an O vacancy with added Cl near the interface of amorphous HfO2 on amorphous SiO2, 2.7 Å into the amorphous HfO2 from interface 1
functional: HSE
remark: one site in one model; this method missed its lab check
a_iso (177Hf, atom with the most spin, q = 0): 168.0 MHz